DFT results

* manganese iridium sulfide Mn2IrS6 (P-1): r²SCAN+rVV10 formation energy per atom -0.65 eV/atom
* intermetallic Yb4Cu2Sn5 (Pmmn): r2SCAN formation energy per atom -0.59 eV/atom
* calcium iridium oxide CaIr2O6 (Pnma): r2SCAN formation energy per atom -1.41 eV/atom
* CsTaCl2F4 (P4_2/mcm): r2SCAN formation energy per atom -2.95 eV/atom
* Zr2CoPdZn (P21/m): r2SCAN formation energy per atom -0.42 eV/atom
* neodymium bromide Nd2Br5 (P2_1/m): r²SCAN+rVV10 formation energy per atom -2.11 eV/atom
* Ba2Ag6ZnGa (R-3m): r2SCAN formation energy per atom -0.19 eV/atom
* Nb2MoTe2Se4 (R3m): r²SCAN+rVV10 formation energy per atom -0.77 eV/atom
* intermetallic VRh4Pt3 (I4/mmm): r2SCAN formation energy per atom -0.30 eV/atom
* Ce2Fe2O3S2 (I4/mmm): r2SCAN formation energy per atom -2.30 eV/atom
* intermetallic FeRhAl2 (P4/mmm): r2SCAN formation energy per atom -0.66 eV/atom
* C5H8FNO2 (P2_12_12_1): r²SCAN+rVV10 formation energy per atom -0.52 eV/atom
* Ac2TeS2 (P-3m1): r²SCAN+rVV10 formation energy per atom -2.38 eV/atom
* rhodium telluride Rh7Te (Fm-3m): r2SCAN formation energy per atom -0.01 eV/atom
* lanthanum iridium iodide La4Ir2I3 (P-3m1): r²SCAN+rVV10 formation energy per atom -1.28 eV/atom
* intermetallic NiAu2Zn (Fm-3m): r2SCAN formation energy per atom -0.09 eV/atom
* C22H12N4 (P-1): r²SCAN+rVV10 formation energy per atom 0.17 eV/atom
* Ta4WCr (P4/mmm): r2SCAN formation energy per atom 0.00 eV/atom
* Ca12Ag6In (Im-3): r2SCAN formation energy per atom -0.25 eV/atom
* intermetallic Sr2PtAgZn6 (C2/m): r2SCAN formation energy per atom -0.31 eV/atom
* titanium rhodium palladium germanide TiRhPdGe (I-4m2): r2SCAN formation energy per atom -0.68 eV/atom
* scandium indium iodide ScIn2I5 (Cm): r²SCAN+rVV10 formation energy per atom -0.88 eV/atom
* barium holmium iron oxide BaHoFe4O7 (P1): r²SCAN+U formation energy per atom -2.24 eV/atom
* strontium zinc oxide SrZnO2 (Pna2_1): r2SCAN formation energy per atom -2.24 eV/atom
* intermetallic TiTaPd4 (P4/mmm): r2SCAN formation energy per atom -0.55 eV/atom
* La4PTe3 (Cmmm): r²SCAN+rVV10 formation energy per atom -1.88 eV/atom
* intermetallic CaGa2Al (Cmcm): r2SCAN formation energy per atom -0.38 eV/atom
* C12H12MnN10O2S2 (P2_1/c): r²SCAN+rVV10 formation energy per atom -0.14 eV/atom
* Pa2PoO7 (R-3m): r2SCAN formation energy per atom -3.00 eV/atom
* YIr3Si2 (Imma): r2SCAN formation energy per atom -1.04 eV/atom
* intermetallic La3Ag2Al9 (Immm): r2SCAN formation energy per atom -0.42 eV/atom
* ordered Mg1.5Zn1.5Ag (Pmmm): r2SCAN formation energy per atom -0.10 eV/atom